formula & symmetry & system & method & net magnetization [Bohr magnetons per atom] \\
\hline
Li$_4$MnCo$_3$O$_8$ & R$\bar{3}$m & - & DFT-PBEsol & 0.13 \\
CrZrN2Cl & F222 & on the lattice of VZrN2Cl & DFT-PBEsol & 0.00 \\
Mn2Co4GaGe & R-3m & - & DFT-r2SCAN & 1.15 \\
VSnS4 & P2/m & +1.5% biaxial strain in the (100) plane & DFT (LDA) & 0.12 \\
KTiSe2 & R3m & - & DFT-PBEsol & 0.22 \\
VTa2NbSe8 & Pmmm & - & DFT-PBEsol & 0.09 \\
Mn$_3$Cu$_3$O$_8$ & R$\bar{3}$m & - & DFT-r2SCAN & 0.75 \\
PdCrO$_2$ & C2/m & +1% biaxial strain in the (001) plane & DFT-PBEsol & 0.00 \\